When CaCd<sub>2</sub>O<sub>4</sub>Pb in P4/mmm, tetragonal is calculated with MACE-MPA-0 (machine-learned potential) (remark: without LO-TO splitting), the top optical phonon is 519 cm⁻¹.
When As<sub>3</sub>Br<sub>2</sub>Ca<sub>6</sub>Cl in P31m, trigonal is calculated with PBEsol, the energy of formation is -1.6 eV per atom.
When Pt<sub>3</sub>Se<sub>4</sub>Te<sub>2</sub> in C2/m, monoclinic (at 1 GPa) is calculated with PBE, the volume is 23 Å³ per atom.
When Mo<sub>2</sub>NbS<sub>8</sub>W in Cm, monoclinic is calculated with PBE+D3(BJ), the shortest distance from Mo to its first shell of neighbours is 2.404 Å and the longest distance from Mo to its first shell of neighbours is 2.416 Å.